Task: estimate the WC result for the (010) AlIn$_{4}$P$_{2}$Sb$_{3}$ surface in Imm2 (8.8 Å film).
Answer: ionization potential (IP) 4.44 eV

Q: What does DFT (r2SCAN) give for the (100) surface of IrBiS in Pca21 (9.2 Å film)?
A: The ionization potential (IP) is 4.61 eV.

Task: estimate the DFT (PBEsol) result for the (001) ScAsSe surface in Pnma (13.6 Å film).
Answer: ionization potential (IP) 4.43 eV

Task: estimate the HISS+SOC result for the (101) surface of Rb2TeO2F4 in I4/m (10.2 Å film).
Answer: ionization potential (IP) 8.36 eV